Within r²SCAN, an O atom (bonded to 3 In; 3.57 Å from the defect) at an O vacancy holding one H (charge -1; as H on metal; the missing O was bonded to 2 In and 2 Zn; nearest metals In at 1.5 Å, In at 2.1 Å, Zn at 2.5 Å, Zn at 2.6 Å and Ga at 3.9 Å) in amorphous InGaZnO4 of low density (5.24 g/cm³) (remark: such values missed their lab check; a learned potential made the glass; metals trap two of the electrons, and in HSE06 such forms are almost never as stable as charge +1) is found to have a ¹⁷O quadrupolar coupling constant C_Q of 4.86 MHz and a η (EFG) of 0.88.